r²SCAN with semicore states gives an O atom (bonded to 2 In and 1 Ga at 1.84 to 2.06 Å) in amorphous oxide of In and Ga in the atomic ratio 2:1 (defect-free, quenched sample 6) (remark: such values missed their lab check; a learned potential made the glass) a ¹⁷O quadrupole coupling C_Q (eQV_zz/h) of 4.93 MHz.
r²SCAN+rVV10 gives the band of the torsion of OH bonded to Si (one mode per cell) at the reacting site after the step Hf-O-H* + SiMe3(NMe2) → Hf-O-SiMe3* + HNMe2 (earlier: HfCl4 binds at O-H and loses Cl as HCl, then H2O replaces the grafted group's Cl with OH, releasing HCl (three times)) on α-cristobalite SiO2(101) with a single-silanol density of 4.9 nm⁻² (1.6 nm² cell) (remark: such values missed their lab check in r2SCAN+rVV10; the product may have lower forms) a harmonic frequency ω of 774 cm⁻¹.
LAK on r²SCAN geometries predicts that an O atom (bonded to 1 In and 3 Zn; 3.92 Å from the defect) at an O vacancy holding two H (charge +2; as one H on metal and a hydroxyl; the missing O was bonded to 4 Zn; nearest metals Zn at 1.9 Å, Zn at 1.9 Å, Zn at 2.0 Å, Zn at 2.0 Å and Ga at 3.6 Å) in amorphous 5:1:6 indium-gallium-zinc oxide (remark: such values missed their lab check; a learned potential made the glass) has a ¹⁷O quadrupole coupling C_Q (eQV_zz/h) of -2.05 MHz.
HSE06+D3(BJ)//r²SCAN+rVV10 predicts that a single N adatom on monolayer MoSe2 (remark: not checked against measurements; the adatom is metastable, as it's lower once it enters or rearranges the surface) has an Ead, free-atom reference (negative for exothermic adsorption) of -1.804 eV.
HSE06 at r²SCAN's lattice predicts that Hf on Y's site next to Si on Y's site in cubic Y2O3 in Ia-3 (charge -1, C1 symmetry) has an interatomic distance d_Si–O from the defect Si, averaged over 2 adjacent O atoms of 1.712 angstrom.
PBEsol ΔSCF on r²SCAN geometries gives S_As-Si_Ga in zinc-blende GaAs (charge 0, atom: Si with 3 As at 2.44 to 2.45 Å and 1 S at 3.10 Å, part of the defect) (remark: such values missed their lab check; one k-point can split like atoms by about 0.3 eV; the frozen core may make Si's shifts 10 to 20% too large; less sure, as charge may have moved towards the hole) a Si 2p core-level shift with respect to Si_Ga in the +1 charge state of -1.49 eV.
LC-ωPBE + transition-state theory with a kT/h prefactor gives an unsaturated bond on three-coordinate Si (nearest neighbors Ge, O and Si) near the boundary between SiO2 and the (001) face of Si0.5Ge0.5 strained to the lattice parameter of Si (0.7 Å into the Si0.5Ge0.5 from interface 2, total charge 0, reaction: Si• + H2O → Si-OH + H) (remark: one path at one site in one model; the bonds that change differ from those named; the released atom ends up bonded, not free; only one step of a longer route, starting from an intermediate; not checked against measurements) a log10 kr (s⁻¹, ZPE-corrected, T = 125 °C) of 2.1 and a log10 kr (s⁻¹, ZPE-corrected, T = 400 °C) of 6.7.
r2SCAN predicts that a Ga atom (bonded to 5 O; 3.94 Å from the defect) at an O vacancy holding one H (charge -1; as H on metal; the missing O was bonded to 2 Ga and 1 Zn; nearest metals Zn at 1.6 Å, Ga at 1.7 Å, Ga at 1.9 Å, Ga at 3.2 Å and Ga at 3.2 Å) in amorphous In-Ga-Zn oxide (In:Ga:Zn = 1:4:1) (remark: such values missed their lab check; a learned potential made the glass; metals trap two of the electrons, and in HSE06 such forms are almost never as stable as charge +1) has a gallium-71 quadrupolar coupling C_Q of 9.9 MHz and a ηQ of 0.44.
r²SCAN+rVV10 predicts that the band of the Si-H stretch of SiH bonded to two Ge and Si (one mode per cell) at the reacting site after the step BH3(g) → BH2* + H* (at the two atoms of one dimer (bare Si and bare Si)) on clean Si0.25Ge0.75(001)-2×1 (2.5 nm² cell) (remark: the product may have lower forms) has a harmonic frequency ω of 2121 cm⁻¹, a band position with Morse anharmonic correction of 2040 cm⁻¹ and a harmonic wavenumber ν̃ of the deuterated analogue (D instead of H) of 1525 cm⁻¹.
ωB97X-D3(BJ) predicts that the product complex for the gas-phase protonolysis reaction MoCl4F + HF → MoCl3F2 + HCl (doublet) has a H-Cl bond distance (bond that forms during the reaction) of 1.29 angstrom and a MBO of the H–Cl bond that forms in the reaction of 0.93.
r²SCAN+rVV10 predicts that γ-InSe (R3m) with Sn on 3.12% of the In sites (5.3×10²⁰ cm⁻³) (bulk layered crystal, periodic array of neutral dopants, site beside 3 Se and 1 In (in its layer's upper half, along z), at the undoped r2SCAN+rVV10 lattice, second-lowest competing form, moved to the site beside 3 Se and 1 In (in its layer's lower half, along z), site symmetry 3m) (remark: not checked against measurements) has an energy relative to the preferred form with site symmetry m of 0.05 eV, an average bond length around Sn of 2.774 angstrom, a smallest first-neighbour distance around tin of 2.694 angstrom, a maximum Sn–ligand bond length of 3.014 angstrom, a displacement of the Sn atom from its ideal lattice site of 0.11 angstrom and a total moment μ_tot per dopant of 0.78 μB.
PBE0-D3(BJ)//ωB97X-D3(BJ) predicts that the gas-phase conversion of B(CH3)3 to B(CH3)2(OCH2CH3) via protonolysis by CH3CH2OH with release of CH4 (remark: the same calculation in ωB97M-V missed its lab check on activation energies) has an activation enthalpy at 298 K relative to the separated reactants on the singlet surface of 67.7 kJ/mol.
HSE06 gives Mg_Hf-N_O in baddeleyite-type HfO2 (charge 0, spin 1/2, on the O site with 3 Hf at a mean 2.08 Å, about C1 symmetry, nucleus: Hf with 6 O at 2.09 to 2.19 Å and 1 N at 2.21 Å, 2.21 Å from the atom with the most spin) (remark: the isotropic part lacks core polarization) a ¹⁷⁷Hf HFC principal value Aii (lowest in magnitude) of -23.1 MHz, a principal component of A(¹⁷⁷Hf) with the second-largest magnitude of -23.9 MHz and a hafnium-177 hyperfine interaction tensor eigenvalue farthest from zero of -26.2 MHz.
a collision-limit estimate on CCSD(T)//PBE0-D3(BJ) gives the gas-phase reaction Cr(CO)5(NMe3) → Cr(CO)5 + NMe3 (remark: not checked against measurements; the program warned about an electronic state) a log10 of an upper bound on the high-pressure rate constant in s⁻¹ at 200 °C of 2.5, a log10 of an upper bound on the high-pressure rate constant in s⁻¹ at 300 °C of 5.3 and a log10 of an upper bound on the high-pressure rate constant in s⁻¹ at 400 °C of 7.2.
rev-vdW-DF2 gives Mo((CH3)3CN)2Cl2 adsorbed on Mo(110) precovered with 14.3 Zn per nm² (1.75 nm² cell) (remark: this method missed its lab check on clean surfaces; an adsorbed state may be short-lived) an energy of adsorption (negative = exothermic) of -1.39 eV.
HSE06-D3(BJ)//r²SCAN+rVV10 gives the reaction Al(acac)2* + F* → Al vacancy + AlF(acac)2(g) at a top Al atom (originally bonded to 6 F) on sixfold-coordinated site on the α-AlF3 (01-12) surface (1.92 nm² cell) (remark: not checked against measurements; a state may be metastable) an energy required for desorption of the etch product of 5.32 eV.
r2SCAN predicts that an O atom (bonded to 3 In and 1 Zn; 2.61 Å from the defect) at an O vacancy holding two H (charge 0; as one H on metal and a hydroxyl; the missing O was bonded to 3 In; nearest metals In at 2.0 Å, In at 2.2 Å, In at 2.3 Å, Zn at 3.0 Å and In at 3.2 Å) in amorphous InGaZnO4 (remark: not checked against measurements; a learned potential made the glass; includes a lasting rearrangement of the glass; with the core hole its sign may differ) has an initial-state O 1s core-level binding energy shift relative to the O average in the defect-free film of 0.26 eV and an O 1s binding energy shift in the initial-state approximation, relative to the same atom without the defect of 0.15 eV.
r²SCAN ΔSCF on r²SCAN+rVV10 geometries predicts that a C atom (in C4F5; bonded to F and C, and to O of the surface) of reacted hexafluorobutadiene (split into F (on Ga) and C4F5 (on Ga and O)) on bare β-Ga2O3(010) (coverage 0.73 per nm²) (remark: not checked against measurements; the surface is metastable, as it has a lower form; other products may be lower; less sure, as electrons probably drifted into a level that the hole pulls down) has a C 1s binding energy shift relative to C bonded to 2 F and C in gas-phase C4F6 of -0.79 eV and a C 1s final-state shift vs. C with 2 F and one C as nearest neighbors in C4F6 vapor of -1.52 eV.
ωB97M-V//ωB97X-D3(BJ) gives the gas-phase ligand exchange Mo(CH3)F5 + Al(CH3)3 → Mo(CH3)2F4 + Al(CH3)2F (remark: not checked against measurements) a molar reaction enthalpy ΔrH at T = 298 K of -109.8 kJ/mol, a Gibbs free energy of reaction at 100 °C and 1 bar of -112.8 kJ/mol, a Gibbs free energy of reaction at 200 °C and 1 bar of -113.9 kJ/mol, a Gibbs free energy of reaction at 300 °C and 1 bar of -115.2 kJ/mol and a Gibbs free energy of reaction at 400 °C and 1 bar of -116.5 kJ/mol.
HSE06-D3(BJ)//r²SCAN+rVV10 predicts that the etch step (*Si)SiBr3 + Br(g) → *Si• + SiBr4(g) (Br• breaking the last Si-Si back bond; once the site has reacted with 2 HBr) on mono-H-terminated Si(111), one H per top-layer Si (1.15 nm² cell) (remark: not checked against measurements; without the halogen atom's spin-orbit coupling) has an adsorption energy E_ads prior to reaction, with negative values for exothermic adsorption of -0.33 eV and a ΔE_rxn (separated reactants → separated products) of -1.79 eV.
r²SCAN+rVV10//rev-vdW-DF2 predicts that the reaction Si2Cl6* → SiCl2SiCl3* + Cl* on Ni/Si-terminated NiSi(111) precovered with 1.9 (EtCp) per nm² (1.54 nm² cell) (remark: the same calculation in rev-vdW-DF2 missed its lab check on clean surfaces' barriers; the barrier may be too low, as DFT didn't follow the whole path) has an ETS − EIS, with the adsorbed reactant as initial state of 0.80 eV and an ETS − E(gas-phase reactant) of 0.18 eV.
RPBE gives a single adatom of Mo at a step of type A (square microfacet) on Ti(0001) (remark: the same calculation in r2SCAN+rVV10 missed its lab check on barriers; the adatom is metastable, as it's lower once it enters or rearranges the surface; it may sink or react before it hops) a migration barrier along the step bottom, by hopping of 0.561 eV, an interlayer hopping barrier Ea, upper step edge → lower terrace of 1.685 eV and an Eex for descent of the step (from the upper edge) of 0.102 eV.
HSE06-D3(BJ)//r²SCAN+rVV10 predicts that the reaction Zn(CH3COO)* + F* → Zn vacancy + ZnF(CH3COO)(g) at a top Zn atom (originally bonded to 5 F) on (110) ZnF2 (1.65 nm² cell) (remark: not checked against measurements) has an energy required for desorption of the etch product of 4.02 eV.
HSE06-D3(BJ)//r²SCAN+rVV10 with a ωB97M-V cluster correction predicts that the etch step (*Si)GeCl3 + *Si-Cl → *Si-*Si + GeCl4(g), where the two that stay were already bonded before the step (GeCl4 leaving, with a neighbour's Cl; once the site has reacted with 2 HCl) on Si0.5Ge0.5(100)-(2×1), with one Cl on each dimer atom (at the Ge that starts bonded to Cl at 2.15, Cl at 2.15, Cl at 2.15 and Si at 2.43 Å, whose 2.43 Å bond breaks, 1.22 nm² cell) (remark: r2SCAN+rVV10 missed its lab check on barriers; includes the strain of a crowded layer; one random arrangement of the alloy) has an E_act of 2.16 eV and a maximum energy increase from any state to any later state along the reaction path, counting desorption of 2.16 eV.